Calculated properties

Calculations on the gas-phase reaction Sc(guan)3 → Sc(guan)2 + guan (guan: N,N'-diisopropyl-2-dimethylamidoguanidinato) with r2SCAN-D4//PBE0-D3(BJ) (remark: not checked against measurements; the functionals disagree widely) yield a bond dissociation energy at 298 K (as an enthalpy) of 433.7 kJ/mol.

Calculations on an O atom (neighbours Ga at 1.82 Å (which has 4 O), Ga at 1.87 Å (3 O), Zn at 2.04 Å (5 O); 3.13 Å from the defect) at an O vacancy (charge 0; the missing O was bonded to 1 Ga and 2 Zn; nearest metals Ga at 1.6 Å, Zn at 1.7 Å, Zn at 1.8 Å, In at 3.0 Å and Ga at 3.4 Å) in amorphous In-Ga-Zn-O (In:Ga:Zn = 5:1:3) (1 eV broadening, energy scale calibrated to ZnO's measured peak) with LAK with a full core hole on r2SCAN geometries (remark: such values missed their lab check; a learned potential made the glass) yield an O K-edge absorption onset at a cross section of 0.25 Mb of 531.44 eV, a centroid energy of the O K-edge absorption spectrum between 528 and 548 eV of 538.82 eV, an energy position of peak 1 of 2 in the O K-edge X-ray absorption near-edge structure of 536.5 eV and an O K-edge absorption peak energy (2nd of 2 peaks) of 541.1 eV.

Calculations on one NH3 molecule on free-standing monolayer h-BN with a ten-atom hole (two fused rings) whose 8 rim atoms each carry one H (the relaxed defect's two sides differ, and one is called the upper, at the transition state for passing through) with HSE06-D3(BJ) on r2SCAN+rVV10 geometries (remark: a lower path may be missing) yield a calculated occupied–unoccupied gap at the Brillouin-zone centre (94-atom periodic sheet) of 5.48 eV.

With ωB97M-V//ωB97X-D3(BJ), we obtain for the reactant complex of the gas-phase abstraction Ir(acac)(CO)2 + H → Ir(CH3C(O)CHC(CH2)O)(CO)2 + H2 (doublet; acac: acetylacetonate) (remark: not checked against measurements) an enthalpy change from the free reactants at 298 K of -118.6 kJ/mol.